Simulation summary

[PET-MAD-S 1.6 (machine-learned potential)] rubidium mercury fluoride (Rb2HgF5) (space group P4/mmm, no. 123), on the lattice of Cs2HgF5 (remark: without LO-TO splitting): highest zone-center phonon frequency = 442 cm-1
[GGA-PBEsol] Mn-Ga compound MnGa (space group Cmcm, no. 63), +2.4% shear strain between [100] and [010] (remark: without LO-TO splitting): highest zone-center phonon frequency = 295 cm-1
[PET-OMAD-S (machine-learned potential)] AgTaCl6 (space group R-3) (remark: without LO-TO splitting): highest zone-center phonon frequency = 366 cm-1
[r²SCAN] Tl2HSBr (space group P21/m), -2% uniaxial strain along [100] (remark: without LO-TO splitting): highest zone-center phonon frequency = 2619 cm-1
[HSE] lithium titanium telluride (LiTiTe2) (space group P-3m1, no. 164) (remark: without LO-TO splitting): highest zone-center phonon frequency = 286 cm-1
[r²SCAN] hafnium niobium tantalum germanide (HfNbTa2Ge2) (space group Cmcm, no. 63), at 2.5 GPa (remark: without LO-TO splitting): highest zone-center phonon frequency = 274 cm-1
[r²SCAN] cesium rubidium cadmium phosphide (CsRbCd2P2) (space group P4mm, no. 99) (remark: without LO-TO splitting): highest zone-center phonon frequency = 246 cm-1
[HSE] sodium gallium bromide (Na4GaBr5) (space group I4/m, no. 87) (remark: without LO-TO splitting): highest zone-center phonon frequency = 156 cm-1
[PET-OMAD-S (machine-learned potential)] gallium aluminum phosphide (GaAlP2) (space group R3m, no. 160), +1.5% biaxial strain in the (0001) plane, other dimensions held (remark: without LO-TO splitting): highest zone-center phonon frequency = 414 cm-1
[PET-OMAD-S (machine-learned potential)] Al2BP3 (space group I-4m2, no. 119) (remark: without LO-TO splitting): highest zone-center phonon frequency = 639 cm-1
[optPBE-vdW] Y-Au-In compound Y2Au2In (space group Cmmm, no. 65) (remark: without LO-TO splitting): highest zone-center phonon frequency = 147 cm-1
[r2SCAN+rVV10] ZrHf2SSe5 (space group P3m1, no. 156) (remark: without LO-TO splitting): highest zone-center phonon frequency = 319 cm-1